First-principles data

When ReO3-type CaHfF$_6$ is calculated with r²SCAN, the distance to the next valence band is 0.00 eV.